Within DFT-PBEsol, iron-site zinc (next to 6 Al and 2 Ga) in ordered FeGa0.25Al0.75 in Pmmm, orthorhombic (with 6.25% zinc) is found to have a DOS within ~0.4 eV of EF of 1.032 states/eV per atom, a spin polarization near EF of -47.32 %, a net spin magnetisation per cell of 8.386 μB and a max. atomic spin moment ms of 1.122 μB. Within DFT (LDA), a neutral Sb interstitial in Zr10AlSnSb4 in C2 (32-atom cell) is found to have a DOS within ~0.4 eV of EF of 0.705 states/eV per atom. Neutral interstitial carbon in Co2HfCSi in Cmcm, orthorhombic (30-atom simulation cell) was studied in DFT-r2SCAN, where its DOS within ~0.4 eV of EF equals 0.619 states/eV per atom. MgInAl in I4mm, tetragonal was studied in DFT-HSE06, where its DOS within ~0.4 eV of EF equals 0.395 states/eV per atom. Hf3Ta4C7 in C2/m, monoclinic was studied in DFT-HSE06, where its DOS within ~0.4 eV of EF equals 0.194 states/eV per atom. Within HSEsol, HfRh4Ga3 in P4/mmm is found to have a DOS within ~0.4 eV of EF of 0.266 states/eV per atom. Within DFT-r2SCAN, titanium-site platinum in Ti3Ni4 in R-3, rhombohedral (1 of 12 replaced) is found to have a DOS within ~0.4 eV of EF of 0.752 states/eV per atom. The neutral scandium vacancy (12-fold site) in Sc6RuBi2 in P-62m, hexagonal (27-atom simulation cell) was studied in DFT-r2SCAN, where its DOS within ~0.4 eV of EF equals 0.854 states/eV per atom. Within DFT-r2SCAN, ScCu8Sn3 in P3m1, trigonal is found to have a DOS within ~0.4 eV of EF of 0.348 states/eV per atom. Within DFT-r2SCAN, Zr4VCN4 in P1 is found to have a DOS within ~0.4 eV of EF of 0.388 states/eV per atom. Within DFT-HSE06, Y8SbB18 in R3m, rhombohedral (middle pair) is found to have a DOS within ~0.4 eV of EF of 0.216 states/eV per atom. Copper-site silver (next to 3 Au, 5 In and 6 Ni) in Ni5AuCu2In4 in P3m1, trigonal (1 of 6 replaced) was studied in OFR2, where its DOS within ~0.4 eV of EF equals 0.526 states/eV per atom.